## In$_4$Ba$_4$As$_3$P (space group Pm)
DFT-r2SCAN results
density ρ: 5.508 g/cm³
mean nearest-neighbour (NN) spacing: 2.872 angstrom
cell length a: 7.878 angstrom
b: 5.063 angstrom
cell parameter along the c axis: 9.558 angstrom
conventional unit-cell parameter β: 90.49 °

## Pt$_2$SeS$_3$ (space group P-3m1)
r2SCAN+D3(BJ) results
density ρ: 8.128 g/cm³
mean nearest-neighbour (NN) spacing: 2.406 angstrom
cell length a: 7.178 angstrom
cell parameter along the c axis: 5.176 angstrom
mean Se–neighbor distance (3 nearest neighbors): 2.507 angstrom
mean S–neighbor distance (3 nearest neighbors): 2.389 angstrom

## Co$_9$Fe$_2$InN$_3$ (space group P-3m1)
DFT-r2SCAN results
density ρ: 8.342 g/cm³
mean nearest-neighbour (NN) spacing: 2.022 angstrom
cell length a: 5.323 angstrom
cell parameter along the c axis: 6.481 angstrom
mean Fe–neighbor distance (12 nearest neighbors): 2.637 angstrom
mean In–neighbor distance (12 nearest neighbors): 2.696 angstrom

## MoNb2W5 (space group Cmcm)
DFT-r2SCAN results
density ρ: 15.26 g/cm³
mean nearest-neighbour (NN) spacing: 2.758 angstrom
cell length a: 6.400 angstrom
b: 12.79 angstrom
cell parameter along the c axis: 6.385 angstrom
mean Mo–neighbor distance (8 nearest neighbors): 2.758 angstrom

## Ti2TaCrN3 (space group C2/m)
DFT-r2SCAN results
density ρ: 8.226 g/cm³
mean nearest-neighbour (NN) spacing: 2.059 angstrom
mean Cr–neighbor distance (4 nearest neighbors): 2.078 angstrom
mean Ta–neighbor distance (4 nearest neighbors): 2.121 angstrom

## Co$_3$SiGe$_2$ (space group P-3m1)
DFT-r2SCAN results
density ρ: 8.338 g/cm³
mean nearest-neighbour (NN) spacing: 2.441 angstrom
cell length a: 4.025 angstrom
cell parameter along the c axis: 4.969 angstrom
mean Si–neighbor distance (8 nearest neighbors): 2.464 angstrom
mean Ge–neighbor distance (8 nearest neighbors): 2.476 angstrom

## Mo$_3$TaW$_5$ (space group Imm2)
DFT-r2SCAN results
density ρ: 15.93 g/cm³
mean nearest-neighbour (NN) spacing: 2.731 angstrom
cell length a: 3.180 angstrom
b: 9.537 angstrom
cell parameter along the c axis: 9.538 angstrom
mean Mo–neighbor distance (8 nearest neighbors): 2.749 angstrom

## Ga$_2$InFe$_{13}$ (space group Amm2)
DFT-r2SCAN results
density ρ: 8.099 g/cm³
mean nearest-neighbour (NN) spacing: 2.467 angstrom
cell length a: 8.303 angstrom
b: 5.734 angstrom
cell parameter along the c axis: 8.443 angstrom
mean Ga–neighbor distance (14 nearest neighbors): 2.716 angstrom

## CdMg$_5$Ir$_8$Si$_2$ (space group Amm2)
DFT-r2SCAN results
density ρ: 13.29 g/cm³
mean nearest-neighbour (NN) spacing: 2.596 angstrom
cell length a: 6.045 angstrom
b: 6.051 angstrom
cell parameter along the c axis: 12.49 angstrom
mean Cd–neighbor distance (8 nearest neighbors): 2.733 angstrom

## Sn$_{10}$Ca$_5$Sr (space group Amm2)
DFT-r2SCAN results
density ρ: 5.282 g/cm³
mean nearest-neighbour (NN) spacing: 3.119 angstrom
cell length a: 10.64 angstrom
b: 10.40 angstrom
cell parameter along the c axis: 8.381 angstrom
mean Sr–neighbor distance (9 nearest neighbors): 3.419 angstrom

## Zr2FePtSbAs (space group Cc, #9)
DFT-HSE06 results
density ρ: 9.280 g/cm³
mean nearest-neighbour (NN) spacing: 2.554 angstrom
cell length a: 8.653 angstrom
b: 8.653 angstrom
cell parameter along the c axis: 7.376 angstrom
conventional unit-cell parameter β: 125.3 °

## AuAg$_3$Pd$_4$Pt (space group Imm2)
DFT-r2SCAN results
density ρ: 13.19 g/cm³
mean nearest-neighbour (NN) spacing: 2.800 angstrom
cell length a: 3.935 angstrom
b: 8.534 angstrom
cell parameter along the c axis: 8.556 angstrom
mean Ag–neighbor distance (12 nearest neighbors): 2.835 angstrom

## Te2SeSO8 (space group Cm)
DFT-r2SCAN results
density ρ: 4.490 g/cm³
mean nearest-neighbour (NN) spacing: 1.718 angstrom
cell length a: 13.03 angstrom
b: 6.660 angstrom
cell parameter along the c axis: 4.435 angstrom
conventional unit-cell parameter β: 108.2 °

## Cs$_4$H$_2$FBr (space group Pmmm)
DFT-HSE06 results
density ρ: 3.579 g/cm³
mean nearest-neighbour (NN) spacing: 3.171 angstrom
cell length a: 4.552 angstrom
b: 6.834 angstrom
cell parameter along the c axis: 9.433 angstrom
mean H–neighbor distance (6 nearest neighbors): 3.328 angstrom

## AlGa3Ti2O10 (space group Cm)
DFT-r2SCAN results
density ρ: 4.678 g/cm³
mean nearest-neighbour (NN) spacing: 1.881 angstrom
cell length a: 9.705 angstrom
b: 3.627 angstrom
cell parameter along the c axis: 9.922 angstrom
conventional unit-cell parameter β: 90.70 °

## GeCr2VSe2S4 (space group P1)
DFT-PBEsol results
density ρ: 4.769 g/cm³
mean nearest-neighbour (NN) spacing: 2.377 angstrom
cell length a: 6.139 angstrom
b: 6.156 angstrom
cell parameter along the c axis: 6.435 angstrom
mean Se–neighbor distance (4 nearest neighbors): 2.501 angstrom

## Pb$_4$AgZn$_3$Ba$_4$ (space group Imm2)
DFT-PBEsol results
density ρ: 7.276 g/cm³
mean nearest-neighbour (NN) spacing: 3.038 angstrom
cell length a: 4.753 angstrom
b: 19.44 angstrom
cell parameter along the c axis: 8.308 angstrom
mean Zn–neighbor distance (3 nearest neighbors): 2.742 angstrom

## Au$_4$Pd$_4$RuBa$_3$ (space group P2)
DFT-r2SCAN results
density ρ: 11.16 g/cm³
mean nearest-neighbour (NN) spacing: 2.887 angstrom
cell length a: 9.714 angstrom
b: 5.687 angstrom
cell parameter along the c axis: 9.876 angstrom
conventional unit-cell parameter β: 109.7 °

## SrLiAgO2 (space group P-4m2)
DFT-HSE06 results
density ρ: 5.029 g/cm³
mean nearest-neighbour (NN) spacing: 2.056 angstrom
cell length a: 5.480 angstrom
cell parameter along the c axis: 10.31 angstrom
mean Ag–neighbor distance (2 nearest neighbors): 2.072 angstrom

## Cd$_6$Te$_3$S$_2$Se (space group Cm)
DFT-r2SCAN results
density ρ: 5.420 g/cm³
mean nearest-neighbour (NN) spacing: 2.646 angstrom
cell length a: 16.40 angstrom
b: 4.433 angstrom
cell parameter along the c axis: 10.50 angstrom
conventional unit-cell parameter β: 105.6 °

## Zn$_6$Zr$_3$HfSc$_2$ (space group I4mm)
DFT-r2SCAN results
density ρ: 7.092 g/cm³
mean nearest-neighbour (NN) spacing: 2.855 angstrom
cell length a: 4.668 angstrom
cell parameter along the c axis: 20.08 angstrom
mean Zr–neighbor distance (8 nearest neighbors): 2.883 angstrom
mean Hf–neighbor distance (8 nearest neighbors): 2.868 angstrom

## GaSi$_3$Sn$_4$Bi$_4$ (space group Cm)
DFT-PBEsol results
density ρ: 8.271 g/cm³
mean nearest-neighbour (NN) spacing: 2.943 angstrom
cell length a: 10.05 angstrom
b: 10.09 angstrom
cell parameter along the c axis: 6.321 angstrom
conventional unit-cell parameter β: 113.5 °

## GaZn$_3$Y$_4$ (space group R-3m)
DFT-r2SCAN results
density ρ: 5.684 g/cm³
mean nearest-neighbour (NN) spacing: 3.062 angstrom
cell length a: 5.041 angstrom
cell parameter along the c axis: 24.75 angstrom
mean Y–neighbor distance (8 nearest neighbors): 3.089 angstrom

## Pt$_2$Zr$_2$Te$_3$Se$_5$ (space group Pm)
r2SCAN+rVV10 results
density ρ: 7.286 g/cm³
mean nearest-neighbour (NN) spacing: 2.659 angstrom
cell length a: 6.669 angstrom
b: 3.853 angstrom
cell parameter along the c axis: 11.98 angstrom
conventional unit-cell parameter β: 90.09 °